Simulation summary

Crystal, Space group, System, Functional, "Shortest Sn–Al bond length, q = +1 [Å]", off-center displacement of Sn (charge state +1) [Å], "Shortest Sn–Al bond length, q = 0 [Å]", off-center displacement of Sn (charge state 0) [Å]
Al2SbAs, P-4m2, "Sn_As defect, ordered alloy", DD-RSH-CAM, 2.67, 0.05, 2.61, 0.10